DFT results

r2SCAN predicts that Ni3Cu (space group P63/mmc) has a formation energy of 0.07 eV/atom.

r2SCAN predicts that Ti3CrC (space group C2/m) has a formation energy of -0.40 eV/atom.